compound & symmetry & system & theory & median heat-carrier speed in the least thermally conductive direction [km s⁻¹] & median τ_ph (heat carriers, lowest-κ direction) [ps] \\
\hline
triclinic BaP15 & P-1 & temp. 600 K & r2SCAN+rVV10 & 1.5 & 9.0 \\
InSiTe3 & P-31m & at 600 K & r2SCAN+rVV10 & 1.2 & 27 \\